{"formula": "wurtzite GaN", "case": "N_Ga defect, charge -2, spin 1, about C1 symmetry, nucleus: Ga with 4 N at 1.91 to 1.95 Å, 4.51 Å from the atom with the most spin", "xc": "r2SCAN on HSE06 geometries", "remark": "the state is in doubt; the ground state is unsure; the isotropic part lacks core polarization; in a test radical the isotropic part was over 25% off the all-electron value", "A_iso(⁶⁹Ga) [MHz]": 8.99, "b(⁶⁹Ga) (axial hf term, A∥ = a + 2b) [MHz]": 0.80}